{"compound": "sodium neptunium oxide (NaNpO4)", "space_group": "Cmmm", "method": "DFT-r2SCAN", "volume [Å³/atom]": 14.2}
{"compound": "Mn2Ga2Sn intermetallic", "space_group": "C2/m", "method": "DFT-r2SCAN", "volume [Å³/atom]": 17.9}
{"compound": "palladium boride (Pd5B)", "space_group": "P2_1/c", "system": "(100) facet", "method": "DFT-r2SCAN", "work function [eV]": 4.76}
{"compound": "rubidium copper antimonide (RbCu2Sb2)", "space_group": "C2/m", "method": "DFT-r2SCAN", "formation energy [eV/atom]": -0.22}
{"compound": "scandium niobium silicide (ScNbSi)", "space_group": "P4/nmm", "method": "DFT-r2SCAN", "surface energy of the lowest termination of the easiest face [J/m²]": 1.17, "work function of the lowest termination of the easiest face [eV]": 2.71}
{"compound": "Li24TiNb7O32", "space_group": "Cm", "method": "DFT-HSE06", "theoretical band gap [eV]": 1.72}
{"compound": "lithium calcium germanide (LiCa2Ge3)", "space_group": "Pnnm", "method": "DFT-r2SCAN", "density [g/cm³]": 3.78, "energy above competing phases [meV/atom]": -15, "cohesive energy [eV/atom]": 3.55, "states at Fermi level [per eV per atom]": 0.17}
{"compound": "Ni3Pt7", "space_group": "C2/m", "system": "(11-1) surface", "method": "DFT-r2SCAN", "surface energy [J/m2]": 2.01}
{"compound": "Ni6ZnGa8 intermetallic", "space_group": "R-3", "method": "DFT-r2SCAN", "bulk modulus [GPa]": 143}
{"compound": "CrPd8 intermetallic", "space_group": "I4/mmm", "system": "(301) facet", "method": "DFT-r2SCAN", "remark": "on (301), with the saddle 0.82 eV below the gas", "barrier to splitting gaseous H2S in r2SCAN [eV]": 0.00}
{"compound": "ErPtAs", "space_group": "P63/mmc", "system": "(10-14) surface", "method": "RPBE", "adsorption energy of H by RPBE [eV]": -0.43, "adsorption energy of CH3 by RPBE [eV]": 0.61, "adsorption energy of H less that of CH3 by RPBE [eV]": -1.03}
{"compound": "Mg5Ga2 intermetallic", "space_group": "Ibam", "method": "DFT-r2SCAN", "shear modulus [GPa]": 28, "Young's modulus [GPa]": 71}
{"compound": "BaFe2Al9 intermetallic", "space_group": "P6/mmm", "method": "DFT-r2SCAN", "formation energy [eV/atom]": -0.27}
{"compound": "copper indium oxide (CuIn5O8)", "space_group": "F-43m", "method": "r2SCAN+rVV10", "volume [Å³/atom]": 13.2}
{"compound": "scheelite-type BaO4W", "space_group": "I4_1/a", "system": "carriers: holes", "method": "HSE06 with spin-orbit coupling where it matters, at 300 K", "density-of-states mass of the holes in HSE06 [mₑ]": 5.89}
{"compound": "Ruddlesden–Popper O10Sr4Ti3", "method": "DFT-r2SCAN", "bulk modulus [GPa]": 163}
{"compound": "titanium aluminum nitride (Ti3AlN)", "space_group": "Cmcm", "method": "DFT (LDA)", "magnetic moment [μB/atom]": 0.00}
{"compound": "lead tantalum sulfide (PbTa3S6)", "space_group": "P6_3/mcm", "method": "DFT-r2SCAN", "density [g/cm³]": 7.17, "energy above competing phases [meV/atom]": -58, "cohesive energy [eV/atom]": 5.63, "states at Fermi level [per eV per atom]": 0.26}
{"compound": "ScFeCo2", "space_group": "R-3m", "method": "DFT-r2SCAN", "largest atomic moment [μB]": 2.80, "magnetisation [T]": 1.04, "size of the spin polarisation at Fermi level [%]": 55, "lead of parallel spins over the best other order [meV per magnetic atom]": 143}
{"compound": "titanium aluminum nitride (Ti2AlN)", "space_group": "P6_3/mmc", "method": "OFR2", "density [g/cm³]": 4.39, "states at Fermi level [per eV per atom]": 0.47, "expt.": "density = 4.3 g/cm³ (hexagonal H phase, calculated from lattice parameters)"}
{"compound": "Sc16MnCu32Ga15 intermetallic", "space_group": "Im-3m", "method": "DFT-r2SCAN", "density [g/cm³]": 6.92, "energy above competing phases [meV/atom]": 30, "cohesive energy [eV/atom]": 4.05, "states at Fermi level [per eV per atom]": 0.35}
{"compound": "CuIn2PS2", "space_group": "I-4m2", "method": "DFT-r2SCAN", "theoretical band gap [eV]": 0.22}
{"compound": "silver magnesium indium sulfide (AgMg2InS4)", "space_group": "Pmn2_1", "system": "(110) facet", "method": "DFT-r2SCAN", "surface energy [J/m2]": 0.47}
{"compound": "(001)-oriented ordered In0.75Al0.25As surface", "space_group": "I-42m", "method": "DFT-r2SCAN", "surface energy [J/m2]": 0.82}